Calculated properties

- Au2SnBi in #8: optPBE-vdW (remark: doubtful: it includes the strain energy of another functional's geometry) E − E(Pmmn ordering) 3.775 meV atom⁻¹